When a threefold-coordinated Ga with a dangling bond, bonded to two As and one O, near the interface of Al₂O₃ on the cation-terminated In₀.₅Ga₀.₅As(001) surface (0.5 Å into the In0.5Ga0.5As from interface 1, the upper cation-terminated (001) face of In0.5Ga0.5As against Al2O3, total charge 0, reaction: among the atoms of Ga-H + HCl, a step that breaks Cl-H and forms In-Cl, Al-O and H-H) is calculated with r2SCAN (remark: one path at one site in one model; the H2 is bound to the site; the products have a lower arrangement; not checked against measurements), the final-state energy minus the summed energies of the separate neutral passivated site and gas-phase HCl molecule is -0.07 eV.